Calculated properties

Q: What does r2SCAN+rVV10 give for Tl₂SiCl₆ (P6₃mc, No. 186)?
A: The net spin moment is 0.00 μB/atom.